Computed values

We ran MACE-MPA-0 (machine-learned potential) on K₂FeCoSe₄ (space group C2, No. 5) (+2.4% biaxial strain in the (001) plane) and found that its energy difference ΔE with respect to the unstrained lattice is 2.996 meV atom⁻¹ and its avg. in-plane stress (+ = tension) is 0.712 GPa.